{"formula": "Mg2ZnO3", "sg": "P-3m1", "case": "+2.4% biaxial strain in the (0001) plane", "xc": "r2SCAN meta-GGA", "elastic strain energy [meV/atom]": 12.23, "half-trace of the in-plane stress tensor (compression negative) [GPa]": 8.712}
{"formula": "tetragonal NbP (niobium monophosphide)", "sg": "No. 109", "case": "(001) biaxial strain, ε = +1%", "xc": "MS2", "elastic strain energy [meV/atom]": 3.477, "half-trace of the in-plane stress tensor (compression negative) [GPa]": 3.669}
{"formula": "rhombohedral Ti4VCN4", "sg": "No. 160", "case": "under uniaxial strain of -1% in the [0001] direction", "xc": "MACE-MPA-0 (machine-learned potential)", "elastic strain energy [meV/atom]": 1.044, "σ (uniaxial, tension positive) [GPa]": -3.514}
{"formula": "ordered W0.5Mo0.5S1.5Se0.5", "case": "two-dimensional structure, uniaxial strain of -0.8% in the sheet plane, transverse to the shortest primitive vector", "xc": "GFN1-xTB (tight binding)", "elastic strain energy [meV/atom]": 0.586, "in-plane uniaxial stress (+ tensile, − compressive) [N/m]": -0.776}
{"formula": "tetragonal Be3B2O6", "sg": "No. 136", "case": "under uniaxial strain of -1% in the [100] direction", "xc": "PET-OMat-S+D3(BJ) (machine-learned potential)", "elastic strain energy [meV/atom]": 0.537, "σ (uniaxial, tension positive) [GPa]": -2.346}
{"formula": "trigonal ordered Cd0.5Zn0.5Te", "sg": "No. 156", "case": "(0001) biaxial strain, ε = +1%", "xc": "bond-order (force field)", "elastic strain energy [meV/atom]": 1.757, "half-trace of the in-plane stress tensor (compression negative) [GPa]": 0.878}
{"formula": "scheelite-type silver pertechnetate", "case": "under uniaxial strain of +1% in the [001] direction", "xc": "r2SCAN meta-GGA", "elastic strain energy [meV/atom]": 0.122, "σ (uniaxial, tension positive) [GPa]": 0.307}
{"formula": "monoclinic PdNiGe2 (palladium nickel germanide)", "sg": "No. 11", "case": "(001) biaxial strain, ε = -1.5%", "xc": "SevenNet-l3i5 (machine-learned potential)", "elastic strain energy [meV/atom]": 1.321, "half-trace of the in-plane stress tensor (compression negative) [GPa]": -0.965}